Simulation summary

[r2SCAN-D4//ωB97X-D3(BJ)] electron-impact ion-pair formation from gas-phase SnCl3(OSiH3) yielding SnCl3⁻ and rearranged SiH3O⁺ (remark: not checked against measurements): thermochemical onset at 0 K = 5.96 eV
[r2SCAN-D4//ωB97X-D3(BJ)] gas-phase EI fragmentation RuS2 + e⁻ → [RuS]⁺ + S + 2e⁻ (remark: not checked against measurements; a ground state's spin is unsure): thermochemical onset at 0 K = 12.36 eV
[B2GP-PLYP-D3(BJ)//ωB97X-D3(BJ)] gas-phase EI fragmentation pathway GeCl2(NH2)2 + e⁻ → [GeCl2(NH2)]⁺ + NH2 + 2e⁻ (remark: not checked against measurements): thermochemical onset at 0 K = 11.25 eV
[PBE0-D3(BJ)//ωB97X-D3(BJ)] gas-phase dissociative electron attachment e⁻ + SiF(NHMe) → SiF + NHMe⁻ (remark: not checked against measurements): thermochemical onset at 0 K = 3.99 eV
[PBE0-D3(BJ)//ωB97X-D3(BJ)] gas-phase ion-pair formation e⁻ + Rh(hfac)(CO)2 → Rh(hfac)(CO)⁻ + CO⁺ + e⁻, hfac: hexafluoroacetylacetonato (remark: not checked against measurements): thermochemical onset at 0 K = 13.95 eV
[CCSD(T)//ωB97X-D3(BJ)] gas-phase NH3⁺ formation via e⁻ + InCl(NH3) → InCl + NH3⁺ + 2e⁻ (remark: not checked against measurements): thermochemical onset at 0 K = 10.55 eV
[ωB97M-V//ωB97X-D3(BJ)] the gas-phase dissociative ionization e⁻ + ScMe3 → ScMe2 + CH3⁺ + 2 e⁻ (remark: not checked against measurements): thermochemical onset at 0 K = 12.66 eV
[B2GP-PLYP-D3(BJ)//ωB97X-D3(BJ)] gas-phase dissociative ionization e⁻ + WO2Et2 → W(O)Et2 + O⁺ + 2 e⁻ (remark: not checked against measurements; a ground state's spin is unsure): thermochemical onset at 0 K = 21.47 eV
[ωB97M-V//ωB97X-D3(BJ)] reaction TeH(SH)(g) + e⁻ → Te(SH)(g) + H⁻(g) (remark: not checked against measurements): thermochemical onset at 0 K = 1.79 eV
[CCSD(T)//ωB97X-D3(BJ)] electron attachment to an isolated (CF3)2CHOH molecule with dissociation into neutral CF3CHOH and the CF3⁻ anion, parent molecule: hexafluoroisopropanol (remark: not checked against measurements): thermochemical onset at 0 K = 2.12 eV
[r2SCAN-D4//ωB97X-D3(BJ)] gas-phase dissociative electron attachment e⁻ + SrMe → Sr + CH3⁻ (remark: not checked against measurements): thermochemical onset at 0 K = 1.73 eV
[r2SCAN-D4//ωB97X-D3(BJ)] the gas-phase dissociative ionization e⁻ + GeF3(NH2) → GeF2(NH2)⁺ + F + 2 e⁻ (remark: not checked against measurements): thermochemical onset at 0 K = 13.83 eV